Computed values

crystal & functional & remark & shortest interfacial O–Rh bond, adsorbate O to surface Rh [Å] & shortest interfacial C–Rh bond, adsorbate C to surface Rh [Å] & O-C bond length of the adsorbed species [Å] & C-F bond length of the adsorbed species [Å] \\
\hline
CF₂O* on Rh(211) & rev-vdW-DF2 & some starts fell apart, so it may be short-lived & 2.15 & 2.06 & 1.36 & 1.38 \\